First-principles data

Compound, Space group, Case, Theory, Remark, Static k value, lab value
scheelite-type lanthanum arsenate, -, -, DFT-PBEsol, -, 16, -
SrZrO3, Pnma, -, DFT-r2SCAN, -, 36, "static permittivity = 38 (ceramic, 293 K)"
cubic aluminum antimonide, -, "biaxial ε∥ = +0.75%, (110) plane", DFT-r2SCAN, -, 12, unstrained AlSb (F-43m): static permittivity = 11 (300 K)
ScAsO3, R3m, -, DFT-r2SCAN, -, 9, -
SrMgOTe, P63mc, -, DFT-PBEsol, -, 10, -
KLi₂SbS₄, "I4̄2m, #121", "+1.5% shear, axes [110] and [001]", DFT-r2SCAN, -, 7, -
Cs3RbHFBr2, Pm, -, DFT-r2SCAN, -, 8, -
MgGa4O7, C2/c, at 6 GPa, DFT-r2SCAN, -, 19, -
vacancy-ordered double perovskite cesium zirconium bromide, -, with the lattice vectors of Rb₂ZrBr₆, DFT-PBEsol, -, 7, -
NaBaSF, P4/nmm, +2.4% uniaxial strain along [001], DFT-PBEsol, -, 12, -
LiAgTa2O6, R3, -, r²SCAN+D3(BJ)-ATM, -, 53, -
ZnTiO3, Cmc21, -, DFT-PBEsol, -, 118, "ZnTiO3 (R-3): static permittivity = 21 (ceramic, microwave frequency)"
BaSrCdSb₂, "Cm, #8", -, DFT-PBEsol, doubtful, 19, -
Pb₂CdS₂Se, "Cm, #8", "biaxial ε∥ = +2%, (001) plane", DFT-r2SCAN, -, 41, -
Y₂SH₄, "R3̄m, #166", -, DFT-PBEsol, doubtful, 17, -
SrAcGaO₄, "I4mm, #107", -, DFT-PBEsol, -, 24, -
zinc metasilicate ilmenite, -, at a pressure of 5 GPa, DFT-PBEsol, -, 12, -
SrYAgS3, Cmcm, -, DFT-r2SCAN, -, 18, -
delafossite YCuO₂, "R3̄m, #166", uniaxial [112̄0] strain of -2%, DFT-PBEsol, -, 11, -
LaLu₃O₆, "R3, #146", with the lattice vectors of LaY₃O₆, DFT-r2SCAN, -, 21, -
Mg₃CdS₄, "R3̄m, #166", with the lattice vectors of Mg₃ZnS₄, DFT-r2SCAN, -, 14, -
Zn₄SSe₂Te, "P4̄m2, #115", -, DFT-r2SCAN, -, 10, -
BaMgOS, P63mc, -, DFT-r2SCAN, -, 9, -
CaH₄O₂Br₂, "C2/m, #12", -, DFT-PBEsol, -, 5, -
Mg₂CdZnTe₄, "Cm, #8", "uniaxial [010] strain of +1.5%, laterally clamped", DFT-r2SCAN, -, 9, -
SnC, P3m1, +0.8% biaxial strain in the (0001) plane, DFT-PBEsol, doubtful, 14, -
CaAl₂Ge₂O₈, "P3̄, #147", -, r²SCAN+D3(BJ)-ATM, -, 7, -
PtSnS, "Pca2₁, #29", -, DFT-PBEsol, doubtful, 26, -
La₄S₂TeSeH₄, "C2/m, #12", "(010) plane strained biaxially by +1.5%, remaining dimensions unchanged", DFT-PBEsol, -, 16, -
ZrGeO4, Cmmm, -, DFT-PBEsol, -, 24, -
PtSiS, "Pca2₁, #29", at a pressure of 10 GPa, DFT-PBEsol, -, 18, -
matlockite-type BaFCl, "P4/nmm, #129", "+2.4% shear, axes [001] and [110]", r²SCAN+D4, -, 8, -